DFT results

amorphous HfO2 with 6.7 OH groups/nm², Si atom (bonded to F and 3 C) of intact adsorbed SiMe3F, surface concentration Γ = 0.84 nm⁻²
functional: PBEsol ΔSCF on r²SCAN+rVV10 geometries
remark: not checked against measurements; one small patch, and a learned potential made the glass
core-level Si 2p3/2 binding-energy shift (relative to Si bonded to F and 3 C in gaseous SiMe3F): -0.54 eV

oxo-transfer reaction CuI + N2O → CuOI + N2 in the gas phase
functional: ωB97X-D3(BJ)
remark: spin-contaminated
entropy change from separated reactants to the transition state on the singlet potential energy surface at 298 K and 1 bar: -120.8 J/(mol K)
ΔZPE‡ (singlet, relative to separated reactants): -7.2 kJ mol⁻¹

surface reaction BH2Cl_ads → BH2_ads + Cl_ads on single-crystal Rh(100)
functional: harmonic transition-state theory on RPBE//rev-vdW-DF2
decadic logarithm of the forward rate coefficient in s⁻¹ at 200 °C: 12.6
decadic logarithm of the forward rate coefficient in s⁻¹ at 300 °C: 12.6
decadic logarithm of the forward rate coefficient in s⁻¹ at 400 °C: 12.6
lg(k_rev/s⁻¹) at 300 °C, site-normalised, unit coverages: 2.4
log10 of the fraction of gas-phase collisions with the surface that lead to reaction at 300 °C: 0.0

single W atom adsorbed on clean TiC(100)
functional: r²SCAN+rVV10
remark: this method missed its lab check on metal adatoms
atomic adsorption energy with respect to the isolated atom (negative means binding): -4.917 eV

reaction SiH2Cl2* → SiH2Cl* + Cl* on Si-terminated MnP-type RhSi(011) (axes b < a < c) precovered with 4.4 CH2CHCH2 per nm², surface cell area 1.58 nm²
functional: RPBE//rev-vdW-DF2
remark: the barrier may be too high, as the path starts above the reactants' lowest state; the layer rearranges into a higher form than its reference, and a lower one may exist; the reactant is unbound in this method, so this means little
ETS − EIS, with the adsorbed reactant as initial state: 3.75 eV

amorphous Al2O3 bearing 7.2 fluorine atoms per square nanometer, O atom (bonded to H and O; donating an H bond to F) of intact adsorbed H2O2, surface concentration Γ = 0.90 nm⁻²
functional: r²SCAN on r²SCAN+rVV10 geometries
remark: one small patch, and a learned potential made the glass; the surface is metastable, as it has a lower form; a bond of the surface opens; less sure, as electrons probably drifted into a level that the hole pulls down
Bader charge of O with the core hole (hole charge included): -0.29 e
Bader electron gain ΔN of the adsorbate in response to core ionization (overestimates the transferred charge): 0.24

MoF6* → MoF5* + F* on Si-terminated Mo3Si(110) with 8.9 Si/nm² preadsorbed, surface cell area 1.35 nm²
functional: rev-vdW-DF2
remark: this method missed its lab check on clean surfaces' barriers; further bonds break past the saddle
ETS − EIS, with the adsorbed reactant as initial state: 0.25 eV
ETS − E(gas-phase reactant): -1.44 eV
coverage-induced shift of the transition-state energy from its clean-surface value, both relative to the gas phase: -0.02 eV

hydroxylated bixbyite Y2O3(111) surface with a bridging OH density of 3.1 nm⁻², reaction O-H* + Y(MeCp)3 → O-Y(MeCp)2* + MeCpH (first ligand exchange), 1.94 nm² surface cell
functional: RPBE//r²SCAN+rVV10
remark: r2SCAN+rVV10 missed its lab check on barriers; a higher saddle may lie on the way; the path ends above the lowest product, and the step's own rise may be far lower
maximum uphill energy along the full pathway through desorption, from any state to any later one: 1.43 eV

hydroxylated α-cristobalite SiO2(101) (single silanols, 4.9 OH/nm²), band of the O-H stretch of weakly hydrogen-bonded OH bonded to Si (one mode per cell) at the reacting site before the step O-HfCl3* + H2 → O-HfHCl2* + HCl (earlier: HfCl4 binds at O-H and loses Cl as HCl), cell area 1.6 nm²
functional: DFT-PBEsol
remark: not checked against measurements
integrated IR absorption intensity per cell, polarised along the surface normal: 140 km/mol

zinc blende GeSi, substitutional cobalt impurity at the silicon site, ordered alloy, S = 1 center, net charge -1, symmetry ~Cs
functional: DD-PBE0 on HSE06 geometries
total spin population on the Co atoms: 1.77 electrons
total spin population on the Ge atoms: 0.10 electrons
total spin population on the Si atoms: 0.14 electrons

a-InGaZnO (In:Ga:Zn = 5:1:6), Zn atom (with a share of the trapped electrons; neighbours O at 1.97, 2.01 and 2.16 Å; nearest metal In at 2.71 Å; 1.57 Å from the defect) at an O vacancy (charge 0; the missing O was bonded to 3 In and 1 Zn; nearest metals Zn at 1.6 Å, In at 2.1 Å, In at 2.3 Å, In at 2.8 Å and In at 2.9 Å)
functional: LAK on r²SCAN geometries
remark: such values missed their lab check; a learned potential made the glass
electric quadrupole interaction constant C_Q(⁶⁷Zn): 20.1 MHz
electric field gradient asymmetry parameter: 0.72

As on Ga's site near the interface of pseudomorphic In0.5Ga0.5As on InP(001), 5.2 Å into the In0.5Ga0.5As from interface 1, at a site bonded to 4 As
functional: DFT-HSE06
remark: one site in one model; shallow levels aren't counted
equilibrium charge state with EF = E_VBM of In0.5Ga0.5As: 2 e
charge state with the lowest formation energy for EF at the CBM of In0.5Ga0.5As: 0.00 e

Ga3AlP4 (P-43m), interstitial Ru, an ordered alloy
functional: r²SCAN with HSE06 band edges
remark: a lower state may be missing
highest stable charge q: 2 e
lowest stable charge state q: -2 e

non-polar orthorhombic (Pbcn) HfO2 with Sc on 12.5% of the cation sites and W on 6.25% of the cation sites, stress-free, one quasi-random Hf26Sc4W2O64 cell
functional: DFT-PBEsol
remark: not checked against measurements
relative energy with respect to the ferroelectric Pca2_1 phase: 30.1 meV per formula unit

single Sb atom adsorbed on clean RuAl(110)
functional: RPBE
remark: not checked against measurements
atomic adsorption energy with respect to the isolated atom (negative means binding): -3.594 eV

HfO2/SiO2/strained-Si0.75Ge0.25(001) stack (Si in-plane lattice parameter), Si atom (bonded to 1 O at 1.61 Å, 1 Br at 2.23 Å and 2 Ge at 2.36 to 2.37 Å; bonded to the added Br; 0.4 Å into the Si0.75Ge0.25 from the Si0.75Ge0.25/SiO2 interface at the channel's lower face) at a Si dangling bond (backed by two Ge and one O) with added Br (charge 0; 0.6 Å into the amorphous SiO2 from the Si0.75Ge0.25/SiO2 interface at the channel's lower face) in a stack
functional: HSE06 ΔSCF
remark: atoms' shifts narrowly missed their lab check; one small model of the interface; the alloy is an ordered stand-in; the frozen core made Si's shifts 12% too large in test molecules
Si 2p core-level shift (CLS) from the mean binding energy inside the Si0.75Ge0.25 in the absence of the defect: 1.70 eV

amorphous Hf2Si2O5N2, one H2 molecule, at one cell's bottleneck, in a ring of 3 Hf, 2 Si, 2 N and 3 O atoms, centred 1.61 Å from the nearest atom of the undisturbed glass, closest contact H to O 1.75 Å
functional: r²SCAN on r²SCAN+rVV10 geometries
remark: not checked against measurements; a learned potential made the glass
ETS − E_gas for permeation (TS: highest point of the easiest path through the glass, gas: free-gas reference state): 1.12 eV
ETS − E_min for diffusion (TS: highest point of the easiest path through the glass, min: lowest-energy site): 1.12 eV

reactant complex of the gas-phase ligand exchange Ir(EtCp)(cod) + AlH3 → IrH(cod) + AlH2(EtCp), singlet; cod: 1,5-cyclooctadiene
functional: PW6B95-D3(BJ)//ωB97X-D3(BJ)
remark: not checked against measurements
ΔH(298 K) relative to separated reactants: -73.2 kJ mol⁻¹

a-InGaZnO (In:Ga:Zn = 1:3:6), O atom (bonded to 1 Ga and 3 Zn; 3.42 Å from the defect) at interstitial H (charge -1; as a hydroxyl; nearest metals Zn at 2.6 Å, Zn at 2.6 Å, Zn at 2.6 Å, Ga at 2.6 Å and Zn at 2.8 Å)
functional: LAK on r²SCAN geometries
remark: such values missed their lab check; a learned potential made the glass; it may ionize in a larger cell; metals trap two of the electrons, and in HSE06 such forms are almost never as stable as charge +1; includes a lasting rearrangement of the glass
¹⁷O C_Q: -2.85 MHz

diamond(111), with one H on each top C atom, after adsorbing 2.3 H per nm², 0.88 nm² surface cell
functional: r²SCAN+rVV10
remark: a rebuilt layer, which a real surface needn't reach; from a provisional projection
⟨ICOHP⟩ of intact C–C back bonds, before modification, surface C sites taking up 1 added H: -10.73 eV
mean ICOHP of remaining carbon–carbon back bonds after the modification at surface C attached to 1 added H: -10.56 eV

4H-silicon carbide (P63mc, hexagonal), titanium–oxygen complex (Ti_Si–O_C), 4H polytype, charge +1, spin 1/2, on the hexagonal site of C and the quasi-cubic site of Si, about Cs symmetry, nucleus: C with 3 Si at 1.83 to 1.85 Å and 1 Ti at 2.00 Å, 2.0 Å from the atom with the most spin, mean of 2 alike
functional: r²SCAN on HSE06 geometries
remark: in a test radical the isotropic part was over 25% off the all-electron value
isotropic ¹³C hyperfine coupling constant: -10.5 MHz
b(¹³C) (where A∥ = a + 2b): 0.68 MHz

interstitial-type H defect near the interface of an orthorhombic Hf0.5Zr0.5O2(100) layer on non-crystalline Al2O3, interface 1, 6.5 Å deep in orthorhombic Hf0.5Zr0.5O2, binds 1 O when in charge state +1 and 1 Hf + 1 Zr when in charge state -1
functional: DFT-HSE06
remark: one site in one model; a metastable level; the H stays a proton, with its electrons on the stack's own atoms; its depth differs with its charge; this method missed its lab check; includes rebonding
vertical -1→0 CTL above the VBM of o-Hf0.5Zr0.5O2: 0.52 eV
structural relaxation energy after vertical charging, q = -1 to q = 0: 2.17 eV
ΔQ (0/-1): 8.8 amu^½ Å

wurtzite gallium nitride, hydrogen–tin complex (H_i–Sn_Ga), total magnetic moment 1 μB for q = +1 and 0 μB for q = 0, metastable configuration at q = 0
functional: HISS
remark: one charge is never the lowest (negative U); such values missed their lab check
reorganization energy in charge state +1, from the optimized geometry of charge state 0: 0.86 eV
Huang–Rhys S of the final charge state +1 after a vertical transition at the geometry of charge state 0: 21
accepting-mode phonon energy ħΩ for charge state +1, along the +1/0 configuration coordinate: 37 meV
reorganization energy in charge state 0, from the optimized geometry of charge state +1: 0.92 eV
Huang–Rhys S of the final charge state 0 after a vertical transition at the geometry of charge state +1: 21
accepting-mode phonon energy ħΩ for charge state 0, along the +1/0 configuration coordinate: 39 meV

Ru(10-11) covered with a layer of atomic O, 10.6 O/nm²
functional: RPBE on rescaled rev-vdW-DF2 geometries
remark: the same calculation in rev-vdW-DF2 missed its lab check on pure metals
average adsorption energy per O atom relative to H2O(g) − H2(g), negative if exothermic: 0.22 eV